Calculated properties

HSE06 predicts that the (001) surface of Ge₂PdY (Cmcm) (8.5 Å thick) has a workfunction of 4.1 eV. vdW-DF2 predicts that the (100) surface of Ba₄OZn (Cmcm) (10.2 Å thick) has a workfunction of 0.8 eV.